DFT results

HfTiB4 in P6/mmm, 1 + 1 superlattice by PET-OMAD-S (machine-learned potential) → volume per atom 9.1 A^3/atom
orthorhombic BaNi2P4 by r2SCAN+SOC → volume per atom 17.6 A^3/atom
Ti3Ta2NbC6 in P-3m1 by rSCAN → volume per atom 10.6 A^3/atom
tetragonal CuAlI4 in No. 82 by HSE → volume per atom 40.3 A^3/atom
BaPdCuGa in R3m, +1.5% biaxial strain in the (0001) plane by HSE → volume per atom 24.3 A^3/atom
In3Al2Sb2As3 in R3m, +2% uniaxial strain along [1-100] by HSE → volume per atom 29.0 A^3/atom
cubic Ti2TaAl in No. 225 by rVV10 → volume per atom 17.0 A^3/atom
trigonal MgCd5Se4Te2 in No. 156 by PBEsol+D3 → volume per atom 29.4 A^3/atom